Q: What does vdW-DF-cx give for GaCsS2-mC16 (C2/c)?
A: The calculated min. direct gap is 3.016 eV.